PtNiTi$_4$ (P4/mmm, No. 123) | PET-OMat-S (machine-learned potential) | average volume per atom: 15.4 Å3/atom
FeCo2Ga4 (I4/mmm) | DFT (PBEsol) | average volume per atom: 13.0 Å3/atom